Calculated properties

formula; space group; system; theory; remark; result
hydroxylated monoclinic HfO2 (-111) with terminal and bridging OH densities of 2.3 and 2.3 nm⁻² respectively; -; reaction O-H* + GaMe3 → O-GaMe2* + CH4 (first ligand exchange), 1.31 nm² cell; HSE06-D3(BJ)//r²SCAN+rVV10; "not checked against measurements; includes a rearrangement of the surface; other bonds change too"; energy of adsorption of the unreacted species (exothermic taken as negative) -1.35 eV
m-zirconia; -; silicon substitutional on zirconium neighboring a carbon substitutional on oxygen, charge +1, spin 1/2, on the O site with 4 Zr at a mean 2.21 Å, about C1 symmetry, nucleus: O with 1 Si at 1.65 Å and 2 Zr at 2.13 to 2.20 Å, 2.68 Å from the atom with the most spin; HSE06; this charge is never the stable one; local p-channel spin population (PAW-sphere projection) 0.006 electrons
amorphous Ga2O3; -; "O vacancy with one H 2.5 Å away (charge 0; as H on metal; the missing O was bonded to 3 Ga; the metals nearest to the vacant site are Ga at 1.8 Å, Ga at 1.8 Å, Ga at 2.5 Å, Ga at 3.1 Å and Ga at 3.4 Å)"; r2SCAN; "not checked against measurements; a learned potential made the glass; this form is never the stable one in HSE06"; "second-moment width √M2 of the full In, Ga and H ESR hyperfine envelope 109.0 mT; overall ESR hyperfine broadening from In, Ga and H nuclei (standard deviation σ, single dominant nucleus excluded) 16.0 mT; spin participation ratio (as a fraction of a cell of about 180 atoms) 0.032"
sapphire (alumina); -; oxygen vacancy defect neighboring an yttrium substitutional on aluminum, in its lowest form at each charge; HSE06; not checked against measurements; "Ω_rel for q = +2 with EF at the valence-band maximum 12.5 Å3; charge-state +2 relaxation volume, Fermi level pinned to the conduction band edge 28.9 Å3; sensitivity of the defect formation energy to biaxial tensile strain in the (001) plane, charge state +2, electron chemical potential at the VBM -59 meV/%; rate of change of the formation energy with uniaxial-stress tensile strain along [100], q = +2, Fermi energy at the valence band edge, lowest value over orientations -43 meV/%; upper limit over orientations of the formation energy vs. tensile strain slope, uniaxial stress along [100], charge +2, Fermi energy at the valence band edge 3 meV/%"
interstitial H in amorphous In-Ga oxide (In:Ga = 1:2); -; 180-atom sample no. 2, Fermi level at the conduction band minimum, against ½H2; HSE06; "a learned potential made the glass; the activation energy is too high, to judge by measurements"; sum of the lowest formation energy and the long-range migration barrier, charge +1 0.42 eV
N2 on Mo(110) with 4.5 preadsorbed N(CH3)2 per nm²; -; 1.12 nm² cell; rev-vdW-DF2; this method missed its lab check on clean surfaces; "adsorption energy (negative values indicate binding) -1.25 eV; ΔE_ads relative to the clean surface (positive = weaker adsorption) 0.35 eV"
hexagonal La2O3; P-3m1; Bi on La's site, net spin 1 μB at charge -1 and 0 μB at charge -2; HSE06 + one-dimensional multiphonon theory; "one charge is never the lowest (negative U); the same atoms are lower as another defect; depends on where the coupling is taken; such values missed their lab check badly, and real capture can be far faster"; "σn (direct multiphonon, 300 K, q = -1) 1e-16 cm²; σn (direct multiphonon, 150 K, q = -1) 3.4e-17 cm²; σn (direct multiphonon, 450 K, q = -1) 1.7e-16 cm²; electron trapping coefficient at 300 K via direct multiphonon emission, trap charge state -1 prior to capture 1.2e-09 cm³/s; local Arrhenius activation energy of the electron-capture cross-section σn at about 300 K, trap charge -1 before capture 0.04 eV"
the transition state of the gas-phase reaction CoCp2 + Si(OH)3(Si(OH)3) → Co(Si(OH)3)Cp + Si(OH)3(cyclo[CHCHCHCHCH]); -; "doublet path, step 1 of 2; second reactant: a molecular model of an oxygen vacancy, which is an Si-Si bond; surface modeled: silica"; ωB97X-D3(BJ); another of the model's groups binds in the highest saddle, which may lie too low; net unpaired spin population on the atoms from the first reactant 0.93
α-quartz GeO2; P3121; Hf on Ge's site next to interstitial H, charge 0, spin 1/2, about C1 symmetry, nucleus: O with 2 Ge at 1.73 to 1.76 Å, 1.76 Å from the atom with the most spin; PBEsol on HSE06 geometries; this charge is never the stable one; "a_iso(¹⁷O) -33.7 MHz; anisotropic ¹⁷O hyperfine coupling constant b (A∥ = a + 2b) -8.98 MHz; quadrupolar coupling constant χ of oxygen-17 -7.24 MHz; Voronoi spin population of the atom 0.056 electrons"
amorphous Ga-Zn mixed oxide with a molar Ga-to-Zn ratio of 1:5; -; "hydroxyl's H at interstitial H (charge -1; with two electrons trapped on metals)"; r2SCAN; "such values missed their lab check, which had only other elements; a learned potential made the glass; some sites may ionize in a larger cell; most sites include a lasting rearrangement of the glass; most sites are probably less stable than at charge +1"; mean absolute value of C_Q(H-2) over the 20 sites where its O neighbour is bonded to 3 Zn 0.243 MHz
a bilayer of ZrSSe (Se-Zr-S from the bottom) on SnS2 in AbC CaB stacking; -; sites lettered from the bottom, anions in capitals, strained to a common lattice; r²SCAN+rVV10; not checked against measurements; "relative energy with respect to AbC AbC stacking 80.64 meV per unit cell; van der Waals gap (distance between facing atomic planes) 3.739 angstrom; ΔV (top vacuum − bottom vacuum) -49.6 mV"
4H-silicon carbide; -; germanium substitutional on silicon neighboring a beryllium substitutional on silicon, 4H polytype, charge -2, on the Si site with 4 C at 1.89 to 1.90 Å, atom: C with 2 Si at 1.83 Å, 1 Be at 1.87 Å and 1 Ge at 1.91 Å, 1.9 Å from the defect; HSE06 ΔSCF on r²SCAN geometries; such values missed their lab check; "C 1s core-level shift relative to the same site in the perfect crystal -1.68 eV; ΔEB(C 1s) relative to the perfect-crystal C site average -1.66 eV"
Ta4N3; I4/mmm; interstitial Ni, vacancy-ordered rock-salt structure; PBEsol on r²SCAN geometries; not checked against measurements; Ni defect formation energy (reference: elemental bulk Ni) 2.20 eV
InAlP2 (P-4m2) with Zn on 3.12% of the In sites (3.4×10²⁰ cm⁻³); -; ordered alloy, periodic array of neutral dopants, at the undoped r2SCAN lattice, no spin-orbit coupling; LAK on r²SCAN geometries; not checked against measurements; "EF depth below EV (undoped host in the RBA, same hole density p) 0.142 eV; density of states at the Fermi energy for a rigid-band model of the pristine host with equal hole density 4.5e+21 per eV per cm³"
Si-O bond-breaking step in wet etching of Al silicate by aqueous HF plus H3O⁺ (cluster model Si(OH)3-OAl(OH)2(H2O)); -; 3 further explicit waters, etchant at 1 mol/L, its parts already together, associative path; PBE0-D3(BJ)/SMD//B3LYP-D4; "this method missed its lab check; includes the metal's uptake of water; the metal may hold too few waters; forms with a further bridge, which can be much lower, were left out"; free energy of the product complex with respect to the isolated reactants at 25 °C -40.4 kJ mol⁻¹
gaseous Zn2Br4 in the saturated vapor over solid ZnBr2; -; framework structure, space group I41/acd, 16 formula units per primitive cell; r²SCAN-D4//rev-vdW-DF2; "the same calculation in rev-vdW-DF2 missed its lab check on differences between like compounds; melting and decomposition are ignored"; mole fraction x at the 1 Torr vapor-pressure temperature 0.032